Calculations on the reaction Al(acac)(CH3)2* → Al(CH3)2* + acac* on Al-terminated RuAl(100) (acac: acetylacetonate) with harmonic transition-state theory on r2SCAN+rVV10//rev-vdW-DF2 (remark: the same calculation in rev-vdW-DF2 missed its lab check on barriers; DFT didn't follow the whole path) yield a log10 of the forward rate constant in s⁻¹ (200 °C) of -8.0, a log10 of the forward rate constant in s⁻¹ (300 °C) of -4.0, a log10 of the forward rate constant in s⁻¹ (400 °C) of -1.2, a log10 of the backward rate constant in s⁻¹ (300 °C, per site at unit coverages) of 11.1 and a log10 of the reaction probability per collision from the gas (300 °C) of -1.3. With B3LYP-D4/C-PCM, we obtain for the first intermediate in the aqueous cleavage of the Si-O bond of SiF3-OAs(OH)2 (a cluster model of arsenic-doped oxide) by F⁻ (3 further explicit waters, etchant at 1 mol/L, associative path; at this point: adduct) a Si-O distance (bond to the leaving group) of 1.644 Å. Calculations on an O atom (bonded to 2 In and 1 Zn at 1.91 to 2.09 Å) in amorphous In-Ga-Zn oxide (In:Ga:Zn = 5:1:3) (defect-free, quenched sample 4) with LAK on r2SCAN geometries (remark: such values missed their lab check; a learned potential made the glass) yield a quadrupole coupling C_Q of ¹⁷O of 3.80 MHz. Calculations on the reaction As (adatom) + Si (top layer) → As (top layer) + Si (adatom) (an adatom's exchange into the top layer) on clean Si(001)-2×1, strained by +3.0% in its plane (2.51 nm² cell) with transition-state theory on rev-vdW-DF2//r2SCAN+rVV10 (remark: not checked against measurements; a bare dimer is flat rather than buckled in some state; a structure isn't fully relaxed; its electronic state is in doubt; on this stretched face a flat dimer may be lower) yield a log10 of the rate constant of crossing the barrier in s⁻¹ (400 °C) of 4.8, a log10 of the rate constant of crossing the barrier in s⁻¹ (600 °C) of 6.7, a log10 of the rate constant of crossing the barrier in s⁻¹ (800 °C) of 7.9 and a log10 of the rate constant of crossing the barrier in s⁻¹ (1000 °C) of 8.7. With r²SCAN, we obtain for Mg at the Σ7 symmetric tilt GB with (321) boundary plane and [1̄11] rotation axis in fcc Cu (most stable site, one solute atom per 0.96 nm²) a shortest Mg-Cu distance from the solute of 2.56 Å, a Bader charge of the Mg solute of 1.60 e and a Voronoi volume of the Mg solute of 14.3 Å³. Calculations on the reaction Hf* + F* + Hhfac(g) → Hf(hfac)* + HF(g) at a top Hf atom (originally bonded to 6 F) on (100)-oriented HfF₄ surface (1.52 nm² cell) with HSE06-D3(BJ)//r2SCAN+rVV10 (remark: not checked against measurements) yield a reaction energy of the ligand's uptake of -0.67 eV. Calculations on a V_O–N complex (2 N in place of 2 O next to the vacancy) near the a-SiO₂/a-InGaZnO₄ interface in model 2 (0.5 Å into the amorphous InGaZnO4 from interface 2) with HSE06 (remark: one site in one model; one charge is only metastable; the glass itself may hold the carrier; the defect moves or rebonds away from this site; includes a wider rearrangement of the stack; an unsure charge correction; this method missed its lab check) yield a transition level above valence band of amorphous InGaZnO4 (+2/+1) of 2.76 eV. Calculations on a vacancy–F defect pair (V_{Ga}–Fᵢ) in wurtzite gallium mononitride [P6₃mc] (charge -1, spin 1/2, about C1 symmetry, nucleus: Ga with 4 N at 1.93 to 1.95 Å, 1.93 Å from the atom with the most spin) with HSE06 (remark: the sign means little, as η is near 1) yield a quadrupole coupling eQVzz/h of ⁶⁹Ga of 10.7 MHz and a field-gradient asymmetry η of 0.96.